DFT results

According to PET-MAD-S 1.6 (machine-learned potential), Sc8TeSe7 (C2/m) has a VRH shear modulus G of 48.06 GPa, an isotropic Young's modulus in the Voigt–Reuss–Hill (VRH) scheme of 121.5 GPa, a maximum phonon frequency at Γ (simulation cell) of 261.4 1/cm, an energy of mixing ΔE_mix (reference states: ScTe and ScSe, both in space group P63/mmc) of 21.62 meV/atom, a Voigt-Reuss-Hill Poisson ratio ν_VRH of 0.263 and a polycrystalline P-wave velocity of 5.396 km/s.
At the HSE06 level, a neutral Co interstitial in SrCoSeO6 (P312) (27-atom cell) shows a net μ_spin per cell of 0.000 μB and a maximum local spin moment of 0.000 μB.
At the PBEsol level, trigonal Mg7In2 (10-10) (P-31m) (film 9.5 angstroms in thickness) shows a density of states within about 0.2 eV of the Fermi energy of 0.528 states/eV per atom.
At the HISS level, a thin (100)-oriented layer of YAuCuSi2 (about 10 Å thick, with palladium in place of the outermost gold) shows a work function φ of 4.40 eV.
At the PBEsol level, triclinic KHTe (P1) (remark: doubtful: the k-mesh, or the interpolation on it, may be too coarse) shows a unit-cell parameter c of 6.269 Å.
At the mBEEF level, the point defect Si_N in orthorhombic Li7AuN2 (Cmmm) (site fraction 1/12) (remark: doubtful: it includes the strain energy of another functional's geometry) shows a substitution energy E_sub of 2.62 eV.
At the r²SCAN level, the neutral point defect v_Zn (site 1 of 3) in monoclinic Mg3CdZn3O7 (Cm) (28-site supercell) shows an avg. 1NN radial relaxation around the defect (+ outward, − inward) of 0.256 Å and a largest host-atom relaxation distance of 0.352 Å.
According to MN12-L, the neutral point defect Si_Ge in trigonal GeSiC (P-3m1) (24-site supercell) has a density of states within about 0.4 eV of the Fermi energy of 0.090 states/eV per atom.
At the r2SCAN+rVV10 level, tetragonal La4YSe5 (110) (I4/mmm) (film 11.9 angstroms in thickness) shows a surface formation energy of 0.71 J/m².
At the PBEsol level, the (110) surface of Pd7Al3 (C2/m) (15.4 Å film) shows a calculated bandgap of 0.00 eV.
At the r²SCAN level, monoclinic InAlGa2As2Sb2 (Cm) shows a formation energy per atom of -0.31 eV atom⁻¹.
At the HSE06 level, a neutral Rb vacancy (5-fold site) in RbSO2H (C2/m) (40-atom cell) shows a calculated largest energy gap near the Fermi level of 3.371 eV, a calculated E_LUMO − E_HOMO of 0.990 eV, a net μ_spin per cell of 0.999 μB and a maximum local spin moment of 0.520 μB.
According to vdW-DF-cx, a sheet of TaSn2S4Se2 (Cm) (1 layer) has a work function φ of 5.62 eV.
At the PBEsol level, the point defect In_Ga in tetragonal Zn2Ga (I4/mmm) (site fraction 1/9) shows a substitution energy E_sub of 0.32 eV.
At the r2SCAN+D3(BJ) level, trigonal BaSrPt (11-20) (P3m1) (film 4.4 angstroms in thickness) shows an ionisation energy of 2.35 eV.
According to HSE06, monoclinic Co2Pd2Ni5 (100) (C2/m) (film 5.1 angstroms in thickness) has a magnetic moment per atom of 1.04 Bohr magnetons per atom.
According to PBEsol, the point defect Re_Zr in orthorhombic ZrO2 (Pca2_1) (site fraction 1/8) (remark: doubtful: differences from other cells or methods may come from unequal k-meshes, smearings or other settings) has a maximum local spin moment of 1.563 μB.
According to AM05, tetragonal HfRhNiZn (100) (I-4m2) (film 8.1 angstroms in thickness) has a work function φ of 3.86 eV.
At the r²SCAN level, tetragonal AuGaSe2 (101) (I-42m) (film 15.4 angstroms in thickness) shows a calculated bandgap of 1.71 eV.
At the r2SCAN+rVV10 level, the neutral point defect v_Te (site 2 of 2) in rhombohedral La8SnBi3Te4 (R-3m) (32-atom supercell, referenced to the pure elements) shows an E_f of 4.74 eV.
At the BEEF-vdW level, the point defect Al_B in tetragonal La2RhNiB2N2 (P-4m2) (doped with 25% aluminum) shows a density of states within about 0.4 eV of the Fermi energy of 0.374 states/eV per atom.
At the PBEsol level, trigonal Pu2TaRh9 (0001) (P-3m1) (film 13.6 angstroms in thickness) shows a calculated bandgap of 0.00 eV.
According to HSEsol, the point defect Hf_V (site 1 of 3) in trigonal V5Mo (P-3m1) (site fraction 1/30) has a density of states within about 0.4 eV of the Fermi energy of 0.892 states/eV per atom.
According to r²SCAN, orthorhombic K2Hf2BrCl5 (Amm2) has an average bond length from Br to its 2 closest atoms of 2.767 Å.